Simulation summary

r2SCAN run on laurite (ruthenium disulfide), (001) face, 11.2 Å film finished: mean distance to the nearest neighbour = 2.224 Å, distance between the film's outermost nuclei = 9.628 Å, shortest distance between two atoms = 2.173 Å
PBE run on alpha-quartz SiO2 (P3121), (0001) surface, 7.3 Å film finished: mean distance to the nearest neighbour = 1.592 Å, distance between the film's outermost nuclei = 6.671 Å, shortest distance between two atoms = 1.526 Å
PBEsol run on C49 HfSi2 (Cmcm), (100) surface, 7.3 Å film finished: mean distance to the nearest neighbour = 2.506 Å, distance between the film's outermost nuclei = 6.022 Å, shortest distance between two atoms = 2.342 Å
PBE run on orthorhombic SnPd, (010) face, 8.0 Å film finished: mean distance to the nearest neighbour = 2.687 Å, distance between the film's outermost nuclei = 6.069 Å, shortest distance between two atoms = 2.658 Å
PBE run on face-centered cubic iridium, (111) face, 4.5 Å film finished: mean distance to the nearest neighbour = 2.673 Å, distance between the film's outermost nuclei = 2.155 Å, shortest distance between two atoms = 2.673 Å
PBE run on reidite (ZrSiO4) (I41/a), (001) surface, 10.6 Å film finished: mean distance to the nearest neighbour = 1.743 Å, distance between the film's outermost nuclei = 9.687 Å, shortest distance between two atoms = 1.667 Å
PBEsol run on Ti3CN2 (Immm), (001) surface, 4.5 Å film finished: mean distance to the nearest neighbour = 2.065 Å, distance between the film's outermost nuclei = 2.937 Å, shortest distance between two atoms = 2.033 Å
PBEsol run on Co2B, (101) film, about 8 Å thick, with C for the outermost B finished: mean distance to the nearest neighbour = 1.993 Å, height between the outermost atoms = 6.649 Å, distance from a replaced site to the nearest atom of the rest of the film = 1.945 Å
PBE run on ordered LiTa₀.₅Nb₀.₅O₃ (R3̄, no. 148), (112̄0) face, 10.4 Å film (remark: doubtful: the cells may differ in a second way, such as a distortion that only some of them made, so their differences needn't come from the stated change) finished: mean distance to the nearest neighbour = 1.905 Å, shortest distance between two atoms = 1.776 Å
PBE run on Ta2NbTe6 (Cm), (010) surface, 7.2 Å film finished: mean distance to the nearest neighbour = 2.677 Å, distance between the film's outermost nuclei = 7.244 Å, shortest distance between two atoms = 2.615 Å
PBE run on ordered NiGe₀.₅Si₀.₅ (Pmn2₁, no. 31), (100) face, 3.4 Å film finished: mean distance to the nearest neighbour = 2.226 Å, distance between the film's outermost nuclei = 2.238 Å, shortest distance between two atoms = 2.181 Å
PBE run on RuMo (P6̄m2, no. 187), (112̄0) face, 4.2 Å film finished: mean distance to the nearest neighbour = 2.540 Å, distance between the film's outermost nuclei = 2.534 Å, shortest distance between two atoms = 2.508 Å
PBEsol run on CoMnSb₄ (P2/m, no. 10), (110) face, 11.4 Å film finished: mean distance to the nearest neighbour = 2.495 Å, distance between the film's outermost nuclei = 9.635 Å, shortest distance between two atoms = 2.420 Å
PBEsol run on ScYN₂ (C2/m, no. 12), (010) face, 5.0 Å film finished: mean distance to the nearest neighbour = 2.152 Å, distance between the film's outermost nuclei = 3.268 Å, shortest distance between two atoms = 2.024 Å
r2SCAN+D3(BJ) run on PbF4 (I4/mmm), sheet, 2 layers finished: mean distance to the nearest neighbour = 2.043 Å, height between the outermost atoms = 7.838 Å, mean spacing of the layers = 3.932 Å
PBE+D3(BJ) run on ZrS2 (P63mc), sheet, 2 layers finished: mean distance to the nearest neighbour = 2.560 Å, height between the outermost atoms = 8.739 Å, mean spacing of the layers = 5.820 Å